Calculated properties

According to r²SCAN+rVV10, HBr/MgO(100), clean surface (undissociated, 0.71 molecules/nm²) (remark: at best metastable, as a reacted form is lower in r2SCAN+rVV10) has a shortest nonbonded distance from adsorbate Br to surface Mg of 3.56 Å and a largest change in Br-H bond length on adsorption of 0.015 Å.